Calculated properties

free-standing (010) slab of monoclinic (P21/c) ZrO2 with 3 cation layers, clean surface
functional: r2SCAN+rVV10
remark: not checked against measurements; it may have no barrier to the lower form; only metastable; the k-mesh can miss a band edge
electron affinity (from the bulk band edge, mean of both faces): 4.01 eV

free-standing HfO2 slab (parent phase: non-polar orthorhombic Pbcn, orientation: (110), cation layers: 4), indices in the a, b, c = 4.9, 5.7, 5.2 Å setting, adsorbate-free
functional: HSE06 on r2SCAN+rVV10 geometries
remark: not checked against measurements; the k-mesh can miss a band edge
electron affinity (from the bulk band edge, mean of both faces): 1.28 eV